DFT results

- KTb2I7 (space group C2/m): r²SCAN+rVV10 interband spacing to the next-higher band at the electron band edge 0.08 eV, minimum VB1–VB2 splitting over states near the VBM 0.00 eV, smallest principal effective mass of holes 6.70 m_e, magnitude of the exchange splitting of the valence band edge 0.00 eV, splitting between the top two valence bands at the VBM 0.06 eV
- cubic Sr2HfSiO6 (space group Fm-3m): r2SCAN interband spacing to the next-higher band at the electron band edge 0.00 eV, minimum VB1–VB2 splitting over states near the VBM 0.00 eV, smallest principal effective mass of holes 1.85 m_e, maximum eigenvalue of the hole effective-mass tensor 1.85 m_e, magnitude of the exchange splitting of the valence band edge 0.00 eV, splitting between the top two valence bands at the VBM 0.00 eV
- tetragonal Zn5SeS4 (space group I-4m2): r2SCAN interband spacing to the next-higher band at the electron band edge 1.25 eV, minimum VB1–VB2 splitting over states near the VBM 0.00 eV, smallest principal effective mass of holes 0.66 m_e, maximum eigenvalue of the hole effective-mass tensor 1.18 m_e, magnitude of the exchange splitting of the valence band edge 0.00 eV, splitting between the top two valence bands at the VBM 0.00 eV
- tetragonal Ag20Bi3RuF32 (space group I-4): r2SCAN interband spacing to the next-higher band at the electron band edge 0.62 eV, smallest vertical gap to the next band up among states near the conduction band edge 0.23 eV, abs(Ec↑ − Ec↓) 0.20 eV, smallest principal effective mass of holes 21.81 m_e, splitting between the top two valence bands at the VBM 0.00 eV, minimum VB1–VB2 splitting over states near the VBM 0.00 eV
- triclinic Y4Al4O11 (space group P1): r2SCAN interband spacing to the next-higher band at the electron band edge 0.63 eV, smallest principal effective mass of holes 0.66 m_e, maximum eigenvalue of the hole effective-mass tensor 48.1 m_e, magnitude of the exchange splitting of the valence band edge 0.00 eV
- ZnBeO2 (space group Pmc21): r2SCAN interband spacing to the next-higher band at the electron band edge 3.76 eV, minimum VB1–VB2 splitting over states near the VBM 0.18 eV, smallest principal effective mass of holes 0.72 m_e, maximum eigenvalue of the hole effective-mass tensor 4.88 m_e, magnitude of the exchange splitting of the valence band edge 0.00 eV, splitting between the top two valence bands at the VBM 0.23 eV
- CF (space group P63mc): r²SCAN+rVV10 interband spacing to the next-higher band at the electron band edge 0.73 eV, minimum VB1–VB2 splitting over states near the VBM 0.00 eV, smallest principal effective mass of holes 0.72 m_e, maximum eigenvalue of the hole effective-mass tensor 41.93 m_e, magnitude of the exchange splitting of the valence band edge 0.00 eV, splitting between the top two valence bands at the VBM 0.00 eV
- Ga(NH2)F2 (space group P212121): r2SCAN interband spacing to the next-higher band at the electron band edge 2.41 eV, minimum VB1–VB2 splitting over states near the VBM 0.12 eV, smallest principal effective mass of holes 1.11 m_e, maximum eigenvalue of the hole effective-mass tensor 3.87 m_e, magnitude of the exchange splitting of the valence band edge 0.00 eV, splitting between the top two valence bands at the VBM 0.34 eV
- rhombohedral Be6CdH12 (space group R-3): r²SCAN+rVV10 interband spacing to the next-higher band at the electron band edge 1.08 eV, smallest principal effective mass of holes 1.50 m_e, maximum eigenvalue of the hole effective-mass tensor 1.98 m_e, magnitude of the exchange splitting of the valence band edge 0.00 eV
- trigonal magnesium hydroxyfluoride (space group P-3m1): r²SCAN+rVV10 interband spacing to the next-higher band at the electron band edge 2.35 eV, minimum VB1–VB2 splitting over states near the VBM 0.00 eV, smallest principal effective mass of holes 3.39 m_e, magnitude of the exchange splitting of the valence band edge 0.00 eV, splitting between the top two valence bands at the VBM 0.00 eV
- orthorhombic SrPr2Sc2O7 (space group Cmc21): r²SCAN+rVV10 interband spacing to the next-higher band at the electron band edge 0.28 eV, minimum VB1–VB2 splitting over states near the VBM 0.00 eV, smallest principal effective mass of holes 0.97 m_e, maximum eigenvalue of the hole effective-mass tensor 12.9 m_e, magnitude of the exchange splitting of the valence band edge 0.00 eV, splitting between the top two valence bands at the VBM 0.05 eV
- rhombohedral SrMn4S5 (space group R-3m): r²SCAN+rVV10 interband spacing to the next-higher band at the electron band edge 0.56 eV, minimum VB1–VB2 splitting over states near the VBM 0.00 eV, smallest principal effective mass of holes 0.54 m_e, maximum eigenvalue of the hole effective-mass tensor 1.50 m_e, magnitude of the exchange splitting of the valence band edge 0.00 eV, splitting between the top two valence bands at the VBM 0.00 eV
- trigonal magnesium hexafluorostannate (space group P-31c): r²SCAN+rVV10 interband spacing to the next-higher band at the electron band edge 1.33 eV, minimum VB1–VB2 splitting over states near the VBM 0.00 eV, smallest principal effective mass of holes 11.33 m_e, maximum eigenvalue of the hole effective-mass tensor 12.51 m_e, magnitude of the exchange splitting of the valence band edge 0.00 eV, splitting between the top two valence bands at the VBM 0.00 eV
- trigonal Zn4Ta2O9 (space group P-3c1): r²SCAN+rVV10 interband spacing to the next-higher band at the electron band edge 0.57 eV, minimum VB1–VB2 splitting over states near the VBM 0.00 eV, smallest principal effective mass of holes 1.48 m_e, maximum eigenvalue of the hole effective-mass tensor 1.96 m_e, magnitude of the exchange splitting of the valence band edge 0.00 eV, splitting between the top two valence bands at the VBM 0.31 eV
- Li2HgCl4 (space group Imma): r²SCAN+rVV10 interband spacing to the next-higher band at the electron band edge 0.34 eV, minimum VB1–VB2 splitting over states near the VBM 0.06 eV, smallest principal effective mass of holes 0.86 m_e, maximum eigenvalue of the hole effective-mass tensor 2.70 m_e, magnitude of the exchange splitting of the valence band edge 0.00 eV, splitting between the top two valence bands at the VBM 0.14 eV
- tetragonal Li2BaGeS4 (space group I-42m): r2SCAN interband spacing to the next-higher band at the electron band edge 2.23 eV, minimum VB1–VB2 splitting over states near the VBM 0.31 eV, smallest principal effective mass of holes 0.98 m_e, maximum eigenvalue of the hole effective-mass tensor 1.40 m_e, magnitude of the exchange splitting of the valence band edge 0.00 eV, splitting between the top two valence bands at the VBM 0.40 eV
- orthorhombic Ag2SnTe2S (space group Cmc21): r²SCAN+rVV10 interband spacing to the next-higher band at the electron band edge 0.87 eV, minimum VB1–VB2 splitting over states near the VBM 0.10 eV, smallest principal effective mass of holes 0.88 m_e, maximum eigenvalue of the hole effective-mass tensor 1.50 m_e, magnitude of the exchange splitting of the valence band edge 0.00 eV, splitting between the top two valence bands at the VBM 0.29 eV
- SiC (space group Pbca): r2SCAN interband spacing to the next-higher band at the electron band edge 0.07 eV, minimum VB1–VB2 splitting over states near the VBM 0.01 eV, smallest principal effective mass of holes 0.38 m_e, maximum eigenvalue of the hole effective-mass tensor 2.05 m_e, magnitude of the exchange splitting of the valence band edge 0.00 eV, splitting between the top two valence bands at the VBM 0.09 eV [observed: SiC (6H, P63mc): hole mass = 1 m_e (single overall value)]
- monoclinic Ga3Al2O6(AsO4) (space group C2/m): r²SCAN+rVV10 interband spacing to the next-higher band at the electron band edge 1.83 eV, minimum VB1–VB2 splitting over states near the VBM 0.00 eV, smallest principal effective mass of holes 2.80 m_e, maximum eigenvalue of the hole effective-mass tensor 16.76 m_e, magnitude of the exchange splitting of the valence band edge 0.00 eV, splitting between the top two valence bands at the VBM 0.06 eV
- orthorhombic Tl2Ho5In(AsO4)8 (space group Pmm2): r²SCAN+rVV10 interband spacing to the next-higher band at the electron band edge 0.56 eV, minimum VB1–VB2 splitting over states near the VBM 0.00 eV, smallest principal effective mass of holes 2.08 m_e, maximum eigenvalue of the hole effective-mass tensor 9.42 m_e, magnitude of the exchange splitting of the valence band edge 0.00 eV, splitting between the top two valence bands at the VBM 0.07 eV
- orthorhombic Al2TaSbO8 (space group Imm2): r²SCAN+rVV10 interband spacing to the next-higher band at the electron band edge 1.06 eV, minimum VB1–VB2 splitting over states near the VBM 0.55 eV, smallest principal effective mass of holes 1.41 m_e, maximum eigenvalue of the hole effective-mass tensor 2.16 m_e, magnitude of the exchange splitting of the valence band edge 0.00 eV, splitting between the top two valence bands at the VBM 0.61 eV
- monoclinic NaAgSc2O4 (space group P2/m): r²SCAN+rVV10 interband spacing to the next-higher band at the electron band edge 0.95 eV, minimum VB1–VB2 splitting over states near the VBM 0.51 eV, smallest principal effective mass of holes 0.54 m_e, maximum eigenvalue of the hole effective-mass tensor 2.76 m_e, magnitude of the exchange splitting of the valence band edge 0.00 eV, splitting between the top two valence bands at the VBM 0.62 eV
- rhombohedral lithium antimonate (space group R-3): r²SCAN+rVV10 interband spacing to the next-higher band at the electron band edge 3.02 eV, minimum VB1–VB2 splitting over states near the VBM 0.00 eV, smallest principal effective mass of holes 4.10 m_e, maximum eigenvalue of the hole effective-mass tensor 6.39 m_e, magnitude of the exchange splitting of the valence band edge 0.00 eV, splitting between the top two valence bands at the VBM 0.15 eV
- rhombohedral GaVI3 (space group R3c): r²SCAN+rVV10 interband spacing to the next-higher band at the electron band edge 0.19 eV, minimum VB1–VB2 splitting over states near the VBM 0.00 eV, smallest principal effective mass of holes 6.16 m_e, maximum eigenvalue of the hole effective-mass tensor 7.97 m_e, magnitude of the exchange splitting of the valence band edge 0.57 eV, splitting between the top two valence bands at the VBM 0.25 eV
- GaAsO4 (space group P21/c): r²SCAN+rVV10 interband spacing to the next-higher band at the electron band edge 2.96 eV, minimum VB1–VB2 splitting over states near the VBM 0.06 eV, smallest principal effective mass of holes 2.27 m_e, maximum eigenvalue of the hole effective-mass tensor 9.34 m_e, magnitude of the exchange splitting of the valence band edge 0.00 eV, splitting between the top two valence bands at the VBM 0.15 eV
- orthorhombic Be2GeSiN4 (space group Pmn21): r2SCAN interband spacing to the next-higher band at the electron band edge 1.17 eV, minimum VB1–VB2 splitting over states near the VBM 0.00 eV, smallest principal effective mass of holes 1.40 m_e, maximum eigenvalue of the hole effective-mass tensor 2.04 m_e, magnitude of the exchange splitting of the valence band edge 0.00 eV, splitting between the top two valence bands at the VBM 0.04 eV
- tetragonal KNa2NbS4 (space group P-421c): r²SCAN+rVV10 interband spacing to the next-higher band at the electron band edge 0.03 eV, minimum VB1–VB2 splitting over states near the VBM 0.09 eV, smallest principal effective mass of holes 1.84 m_e, maximum eigenvalue of the hole effective-mass tensor 2.68 m_e, magnitude of the exchange splitting of the valence band edge 0.00 eV, splitting between the top two valence bands at the VBM 0.09 eV
- monoclinic GeAs2O7 (space group P21): r²SCAN+rVV10 interband spacing to the next-higher band at the electron band edge 2.18 eV, minimum VB1–VB2 splitting over states near the VBM 0.00 eV, smallest principal effective mass of holes 3.15 m_e, maximum eigenvalue of the hole effective-mass tensor 11.02 m_e, magnitude of the exchange splitting of the valence band edge 0.00 eV, splitting between the top two valence bands at the VBM 0.18 eV
- monoclinic RbKNa2Bi2Si2O7(CO3)2 (space group P2): r²SCAN+rVV10 interband spacing to the next-higher band at the electron band edge 0.40 eV, minimum VB1–VB2 splitting over states near the VBM 0.04 eV, smallest principal effective mass of holes 1.65 m_e, magnitude of the exchange splitting of the valence band edge 0.00 eV, splitting between the top two valence bands at the VBM 0.05 eV
- Li2MgSiSe4 (space group I-4): r2SCAN interband spacing to the next-higher band at the electron band edge 1.64 eV, minimum VB1–VB2 splitting over states near the VBM 0.11 eV, smallest principal effective mass of holes 1.43 m_e, maximum eigenvalue of the hole effective-mass tensor 2.16 m_e, magnitude of the exchange splitting of the valence band edge 0.00 eV, splitting between the top two valence bands at the VBM 0.24 eV
- monoclinic indium germanate (space group P21/c): r²SCAN+rVV10 interband spacing to the next-higher band at the electron band edge 2.65 eV, minimum VB1–VB2 splitting over states near the VBM 0.00 eV, smallest principal effective mass of holes 1.58 m_e, maximum eigenvalue of the hole effective-mass tensor 10.85 m_e, magnitude of the exchange splitting of the valence band edge 0.00 eV, splitting between the top two valence bands at the VBM 0.16 eV
- cubic Cs4AuI3 (space group Im-3m): r²SCAN+rVV10 interband spacing to the next-higher band at the electron band edge 1.12 eV, minimum VB1–VB2 splitting over states near the VBM 0.67 eV, smallest principal effective mass of holes 1.79 m_e, maximum eigenvalue of the hole effective-mass tensor 1.79 m_e, magnitude of the exchange splitting of the valence band edge 0.00 eV, splitting between the top two valence bands at the VBM 0.83 eV